First-principles data

Formula & Symmetry & Functional & Result & lab value \\
\hline
KZnH$_{3}$ & R3m & PBEsol, on the structure from r2SCAN, of the electrons alone, at long wavelengths & refractive index in PBEsol 1.857; birefringence in PBEsol 0.108 & - \\
Cs$_{2}$GeSe$_{4}$ & C2/m & r2SCAN+rVV10 & lowest optical vibration at Γ 27 cm⁻¹; highest vibration at Γ, with the longitudinal shift 343 cm⁻¹ & - \\
NaSH & P4mm & r2SCAN+rVV10 & energy of formation -0.73 eV/atom & NaSH (II, R-3m): formation enthalpy -56.5 kcal/mol \\
RbMg$_{4}$PbBi$_{2}$ & P4/mmm & r2SCAN+rVV10 & energy of formation -0.36 eV/atom & - \\
Bi$_{2}$BrCl$_{7}$ & Imm2 & r2SCAN+rVV10 & volume 27.7 Å³/atom & - \\
Tl$_{4}$Br$_{3}$Cl & P4/mmm & r2SCAN+rVV10 & volume 29.9 Å³/atom & - \\
Sm$_{2}$CF$_{2}$ & P$\bar{3}$m1 & DFT-r2SCAN & volume 15.9 Å³/atom & - \\
Na4CuAuAs2 & C2/m & r2SCAN+rVV10 & net moment 0.00 μB/atom & - \\
KHgSb & P$\bar{6}$m2 & r2SCAN+rVV10 & volume 34.3 Å³/atom & - \\
RaPdH$_{3}$ & I4/mmm & DFT-HSE06 & energy of formation -0.49 eV/atom & - \\
CaPO$_{3}$ & C2/m & DFT-r2SCAN & electronic permittivity 2.90; lowest optical vibration at Γ 96 cm⁻¹; highest vibration at Γ, with the longitudinal shift 1173 cm⁻¹ & - \\
SrCu$_{2}$Ge & R$\bar{3}$m & DFT-PBEsol & net moment 0.00 μB/atom & - \\
LiGa$_{3}$ & Pm$\bar{3}$m & DFT-r2SCAN & energy of formation -0.16 eV/atom & - \\
Na$_{2}$Pb$_{2}$O$_{3}$ & C2 & DFT-r2SCAN & energy of formation -1.34 eV/atom & - \\
Sc2(CN2)3 & C2/m & r2SCAN+D4 & net moment 0.00 μB/atom & - \\
HoScB$_{4}$ & Immm & DFT-r2SCAN & density 6.36 g/cm³; energy above competing phases 32 meV/atom; states at Fermi level 0.29 per eV per atom & - \\
cubic ZrO2 & Fm-3m & DFT-r2SCAN & electronic permittivity 5.32; lowest optical vibration 245 cm⁻¹; highest vibration at Γ, with the longitudinal shift 666 cm⁻¹; largest principal refractive index 2.31; largest principal Born charge of Zr 5.69 e & electronic permittivity 4.8 (cubic) \\
HfTi$_{4}$N$_{5}$ & R$\bar{3}$m & DFT-r2SCAN & energy of formation -1.91 eV/atom & - \\
Li$_{2}$Tm$_{3}$PS$_{4}$ & P3m1 & DFT-r2SCAN & energy of formation -2.06 eV/atom & - \\
ZnC$_{2}$ & P$\bar{3}$m1 & DFT (LDA) & density 4.45 g/cm³; states at Fermi level 0.12 per eV per atom & - \\
Mo$_{4}$Ni$_{3}$Al$_{5}$B$_{4}$ & Pmmm & DFT-r2SCAN & net moment 0.00 μB/atom & - \\
Ta$_{2}$NbAlB$_{8}$ & P6/mmm & r2SCAN, from the optical spectrum & plasma energy of the free electrons 5.95 eV & - \\
rock-salt ZrC & Fm$\bar{3}$m & DFT-PBEsol & phonon-limited resistivity at 300 K along the best direction 16.07 μΩ cm; ratio of the highest to the lowest resistivity by direction 1.00; phonon-limited resistivity at 77 K by Ziman's formula 0.79 μΩ cm; rise of the phonon-limited resistivity with temperature at 300 K 0.52 % per K; Drude lifetime of the electrons at 300 K 29.6 fs; plasma energy in PBEsol 3.21 eV & - \\
Hg$_{24}$Pb$_{17}$Se$_{11}$ & Amm2 & DFT-r2SCAN & volume 28.3 Å³/atom & - \\